DFT results

two-step thermal ALD of Ir on the Ir(111) substrate (A: Ir(Me-amd)(CO)₂, B: SiH₄), doses: 10 Pa for 2 s then 100 Pa for 10 s, with 5 s purges, Me-amd: N,N'-dimethylacetamidinate
functional: a mean-field microkinetic model on r²SCAN+rVV10//rev-vdW-DF2 (worse than guessing on published processes)
remark: this model missed its lab check; the model has no sink for the precursor's carbon, so any that stays limits growth; no growth of Ir, with solid Si favoured; that may be false, as this functional puts deposition too far uphill; not yet steady
net growth per cycle of iridium at a deposition temperature of 100 °C: 0.0070 atoms/nm²
net growth per cycle of iridium at a deposition temperature of 200 °C: 0.13 atoms/nm²

thermal ALD of IrSi on Si-terminated IrSi(011) (axes b < a < c) from Ir(EtCp)(cod), then SiH3Cl, doses: 10 Pa for 2 s then 100 Pa for 10 s, with 5 s purges, cod: 1,5-cyclooctadiene
functional: a mean-field microkinetic model on r²SCAN+rVV10//rev-vdW-DF2 (worse than guessing on published processes)
remark: this model missed its lab check; growth from the precursor alone may be false; the model has no sink for the precursor's carbon, so any that stays limits growth; some by-products' volatility is assumed; no growth of IrSi, with solid SiC favoured; that may be false, as this functional puts deposition too far uphill; not yet steady
net growth per cycle of iridium at a deposition temperature of 100 °C: 0.00 atoms/nm²
net growth per cycle of silicon at a deposition temperature of 100 °C: 0.00 atoms/nm²
net growth per cycle of iridium at a deposition temperature of 200 °C: 0.00 atoms/nm²
net growth per cycle of silicon at a deposition temperature of 200 °C: 0.00 atoms/nm²